Co2Ga2Se5 (cobalt gallium selenide) (space group P-3m1, no. 164), on the lattice of Mn2Ga2Se5 by LDA → electronic DOS in a window of about ±0.2 eV centered on the Fermi energy 0.468 states/eV per atom, largest local magnetic moment (spin contribution) 0.329 μB
V2TaGe6 (space group C222) by AM05 → electronic DOS in a window of about ±0.2 eV centered on the Fermi energy 0.517 states/eV per atom
Ca2N2Br (space group C2/c, no. 15), on the lattice of Ca2N2I by r²SCAN → electronic DOS in a window of about ±0.2 eV centered on the Fermi energy 0.365 states/eV per atom
Ca2SnS2Se2 (space group I4/mmm, no. 139) by r²SCAN → electronic DOS in a window of about ±0.2 eV centered on the Fermi energy 0.221 states/eV per atom
intermetallic URhAl (space group P-62m, no. 189) by HISS → electronic DOS in a window of about ±0.2 eV centered on the Fermi energy 0.434 states/eV per atom, spin polarisation near the Fermi level 11.92 %, largest local magnetic moment (spin contribution) 1.982 μB [lab value: ordered moment = 0.94 μB (ZrNiAl type, for U, polarized neutron diffraction)]
intermetallic La2Pt3Hg3 (space group Amm2, no. 38), -1.6% biaxial strain in the (001) plane by r²SCAN → electronic DOS in a window of about ±0.2 eV centered on the Fermi energy 0.473 states/eV per atom, E_strain 4.105 meV/atom, direction-averaged in-plane stress σip (positive for tension) -1.774 GPa
In2Cu2BiSb (indium copper bismuth antimonide) (space group P-4m2, no. 115) by LDA (remark: doubtful: the k-mesh, or the interpolation on it, may be too coarse) → electronic DOS in a window of about ±0.2 eV centered on the Fermi energy 0.483 states/eV per atom
TaNi2B4 (tantalum nickel boride) (space group Immm, no. 71) by GGA-PBEsol → electronic DOS in a window of about ±0.2 eV centered on the Fermi energy 0.390 states/eV per atom
intermetallic Pd4Ag2Au3 (space group Immm, no. 71) by GGA-PBEsol → electronic DOS in a window of about ±0.2 eV centered on the Fermi energy 0.534 states/eV per atom
Ca2ScAuS6 (space group Fm-3m) by BEEF-vdW → electronic DOS in a window of about ±0.2 eV centered on the Fermi energy 0.627 states/eV per atom
ScHf2N3 (scandium hafnium nitride) (space group P-3m1, no. 164) by r2SCAN+SOC → electronic DOS in a window of about ±0.2 eV centered on the Fermi energy 0.247 states/eV per atom
VSnS3Se (space group Pm, no. 6) by rev-vdW-DF2 → electronic DOS in a window of about ±0.2 eV centered on the Fermi energy 0.431 states/eV per atom, spin polarisation near the Fermi level 41.31 %, largest local magnetic moment (spin contribution) 0.653 μB
Sc4Po3Te (space group Pm-3m) by optB88-vdW → electronic DOS in a window of about ±0.2 eV centered on the Fermi energy 0.945 states/eV per atom, polycrystalline shear modulus in the Voigt-Reuss-Hill approximation 22.78 GPa, E_VRH 60.37 GPa, C11 136.8 GPa, C12 17.75 GPa, C44 10.39 GPa
HfTi4MoSi4 (hafnium titanium molybdenum silicide) (space group P4/m, no. 83), -2.4% uniaxial strain along [110] by r²SCAN → electronic DOS in a window of about ±0.2 eV centered on the Fermi energy 0.441 states/eV per atom, E_strain 7.589 meV/atom, uniaxial stress (+ tensile, − compressive) -6.472 GPa
Au3Pd (space group I4/mmm) by LDA → electronic DOS in a window of about ±0.2 eV centered on the Fermi energy 0.321 states/eV per atom, mean Fermi speed 9.354 10⁵ m/s
ordered W3Se0.5S1.5 (space group Amm2, no. 38) by r2SCAN+rVV10 → electronic DOS in a window of about ±0.2 eV centered on the Fermi energy 0.671 states/eV per atom
PbNiPt2O6 (lead nickel platinum oxide) (space group Cmmm, no. 65) by GGA-PBEsol → electronic DOS in a window of about ±0.2 eV centered on the Fermi energy 0.523 states/eV per atom
intermetallic Co2PtNi (space group P4/mmm, no. 123) by SOGGA11 → electronic DOS in a window of about ±0.2 eV centered on the Fermi energy 1.222 states/eV per atom, mean Fermi speed 2.859 10⁵ m/s, spin polarisation near the Fermi level -69.63 %, largest local magnetic moment (spin contribution) 1.803 μB, E_MCA (positive: easy axis, negative: easy plane) 0.214 meV/atom, Ku 2.727 MJ/m³
SrCu2GeSb2 (space group P-3m1, no. 164), -2% biaxial strain in the (0001) plane by r2SCAN+SOC → electronic DOS in a window of about ±0.2 eV centered on the Fermi energy 0.102 states/eV per atom, E_strain 5.591 meV/atom, direction-averaged in-plane stress σip (positive for tension) -1.825 GPa
D022 NbNi3, -1% uniaxial strain along [001] by GGA-PBEsol → electronic DOS in a window of about ±0.2 eV centered on the Fermi energy 0.417 states/eV per atom, mean Fermi speed 4.052 10⁵ m/s, E_strain 0.892 meV/atom, uniaxial stress (+ tensile, − compressive) -2.187 GPa
intermetallic ZrAl2 (space group P6_222, no. 180), on the lattice of ZrSi2 by rev-vdW-DF2 → electronic DOS in a window of about ±0.2 eV centered on the Fermi energy 1.229 states/eV per atom
intermetallic VPd5 (space group Cmmm, no. 65), -0.8% biaxial strain in the (100) plane by GGA-PBEsol → electronic DOS in a window of about ±0.2 eV centered on the Fermi energy 1.021 states/eV per atom, spin polarisation near the Fermi level 23.86 %, largest local magnetic moment (spin contribution) 0.503 μB, E_strain 1.339 meV/atom, direction-averaged in-plane stress σip (positive for tension) -1.890 GPa
Ba2NbMoO6 (barium niobium molybdenum oxide) (space group Fm-3m, no. 225), at 20 GPa by LDA (remark: not the ground state; doubtful: the k-mesh, or the interpolation on it, may be too coarse) → electronic DOS in a window of about ±0.2 eV centered on the Fermi energy 0.309 states/eV per atom
YSn2 (space group Cmcm) by MVS → electronic DOS in a window of about ±0.2 eV centered on the Fermi energy 0.382 states/eV per atom
intermetallic MgZr2Mo (space group P4/mmm, no. 123) by revTPSS → electronic DOS in a window of about ±0.2 eV centered on the Fermi energy 0.940 states/eV per atom, mean Fermi speed 3.298 10⁵ m/s
TaCo (space group R-3m) by HISS (remark: doubtful: it relaxed to a cell whose proportions differ from the given one's by over 8%) → electronic DOS in a window of about ±0.2 eV centered on the Fermi energy 0.446 states/eV per atom, spin polarisation near the Fermi level 11.21 %, largest local magnetic moment (spin contribution) 1.977 μB, energy per atom referenced to the Pnma structure -41.02 meV/atom
Mn2OsSi (manganese osmium silicide) (space group F-43m, no. 216), on the lattice of Mn2FeSi by OFR2 → electronic DOS in a window of about ±0.2 eV centered on the Fermi energy 0.253 states/eV per atom, mean Fermi speed 2.475 10⁵ m/s, spin polarisation near the Fermi level 49.81 %, largest local magnetic moment (spin contribution) 2.106 μB
VWGe4 (space group C2/m), -2.4% biaxial strain in the (100) plane, other dimensions held by vdW-DF2 → electronic DOS in a window of about ±0.2 eV centered on the Fermi energy 0.459 states/eV per atom, E_strain 17.00 meV/atom, direction-averaged in-plane stress σip (positive for tension) -7.174 GPa
TaRuCo2 (space group I4/mmm), -1.6% biaxial strain in the (001) plane by LDA → electronic DOS in a window of about ±0.2 eV centered on the Fermi energy 0.857 states/eV per atom, mean Fermi speed 2.998 10⁵ m/s
ZrNbO4 (space group R-3m), -1% uniaxial strain along [0001] by LAK → electronic DOS in a window of about ±0.2 eV centered on the Fermi energy 1.020 states/eV per atom
intermetallic La4Co2ZnCd2 (space group Pm, no. 6), -1.5% biaxial strain in the (001) plane by WC → electronic DOS in a window of about ±0.2 eV centered on the Fermi energy 0.869 states/eV per atom
CaRu2BPb2 (space group P4/mmm, no. 123) by r²SCAN → electronic DOS in a window of about ±0.2 eV centered on the Fermi energy 0.300 states/eV per atom